Simulation summary

Hf0.5Zr0.5O2 + 6.25 at.% Ce (cation basis), orthorhombic Pbca, antipolar, 0% biaxial strain relative to the polar phase's (001) plane, lowest-energy orientation for this phase, one Hf15Zr15Ce2O64 SQS cell
functional: r2SCAN+rVV10
effective CN of O: 3.4
average bond distance of O to its bonded neighbors: 2.147 angstrom

ferroelectric orthorhombic phase of HfO2 with 75% Zr on cation sites, the dopants filling neighbouring cation layers perpendicular to [010] one after another, Zr24Hf8O64 cell at zero stress, most favorable ferroelectric switching path found without constraints in 32 formula units
functional: LDA
remark: not checked against measurements
ferroelectric switching energy barrier: 42.3 meV per formula unit

hydroxylated (-111) surface of monoclinic HfO2 with 2.3 terminal and 2.3 bridging OH groups per nm², Si atom (in Cl5Si2; bonded to 2 Cl and Si, and to O of the surface) of reacted Si2Cl6 (split into Cl5Si2 (on Hf and O) and Cl (on Hf)), coverage = 0.76/nm2
functional: r2SCAN ΔSCF on r2SCAN+rVV10 geometries
remark: not checked against measurements; other products may be lower
ΔBE(Si 2p3/2) vs. Si bonded to 3 Cl and Si in Si2Cl6(g): -2.06 eV
ΔBE_initial-state(Si 2p3/2) vs. Si bonded to 3 Cl and Si in Si2Cl6(g): -1.05 eV
relaxation contribution to the Si 2p3/2 chemical shift, referenced to silicon bonded to 3 Cl and one Si in the free Si2Cl6 molecule: -1.01 eV

substitutional H on one Si site 0.6 Å below the Si-terminated C54-TiSi2(111) surface, axes a < b < c, H sits at the side of the vacancy, whose formation is included
functional: BEEF-vdW on rescaled rev-vdW-DF2 geometries
remark: the same calculation in rev-vdW-DF2 missed its lab check on pure metals; the clean surface is partly reconstructed
substitution energy (H taken from gaseous ½ H2, Si returned to solid Si): 0.91 eV
impurity segregation energy, E(this site) − E(same site type 4.4 Å deep): -1.18 eV

the gas-phase ligand exchange ZrCl4 + AlH(CH3)2 → ZrHCl3 + Al(CH3)2Cl
functional: collision-limit rate theory on PBE0-D3(BJ)//ωB97X-D3(BJ)
remark: not checked against measurements; no saddle was found, and the real rate may be far lower
log10 of an upper limit on the rate constant (cm³ molecule⁻¹ s⁻¹) at 100 °C in the high-pressure limit: -12.8
log10 of an upper limit on the rate constant (cm³ molecule⁻¹ s⁻¹) at 200 °C in the high-pressure limit: -11.9
log10 of an upper limit on the rate constant (cm³ molecule⁻¹ s⁻¹) at 300 °C in the high-pressure limit: -11.3
log10 of an upper limit on the rate constant (cm³ molecule⁻¹ s⁻¹) at 400 °C in the high-pressure limit: -10.8

adatom of Se on free-standing puckered monolayer GeSe
functional: r2SCAN+rVV10
remark: an unsure charge correction; such values missed their lab check
(0/2-) CTL above the VBM: 1.45 eV
(0/2-) CTL below the CBM: 0.16 eV
vacuum-referenced (0/-2) charge transition level: -3.54 eV

α-Al2O3, H interstitial, charge -1, atom: Al with 1 H at 1.65 Å and 6 O at 1.87 to 2.16 Å, 1.6 Å from the defect
functional: r2SCAN
QTAIM atomic charge of Al in the ground state: 2.50 e
change in Al Bader charge relative to the perfect crystal: -0.01 e

Co(0001) (clean) vs. a-SiO2 (4.1 OH nm⁻²), initial uptake of HfCl4 after the inhibitor 3-hexyne (100 Pa; a layer with a one-molecule gap in each cell wherever it stays), precursor supplied at 10 Pa
functional: transition-state theory on r2SCAN+rVV10 (no better than guessing on published processes)
remark: this method missed its lab check on sticking probabilities; first steps on ideal surfaces, not a film's selectivity; one patch of a glass that a learned potential made; the limits are for a further step that takes 1 s or no time; the slab has a lower form; this approach missed its lab check on selectivity; uptake on Co(0001) is rough
lower bound on the base-10 logarithm of the uptake rate on Co(0001) relative to SiO2 at 150 °C: -7.1
lower bound on the base-10 logarithm of the uptake rate on Co(0001) relative to SiO2 at 250 °C: -8.9
lower bound on the base-10 logarithm of the uptake rate on Co(0001) relative to SiO2 at 350 °C: -10.0
upper limit of log10 of the uptake rate on Co(0001) over that on SiO2 at 150 °C: 0.0
upper limit of log10 of the uptake rate on Co(0001) over that on SiO2 at 250 °C: 0.0
upper limit of log10 of the uptake rate on Co(0001) over that on SiO2 at 350 °C: 0.0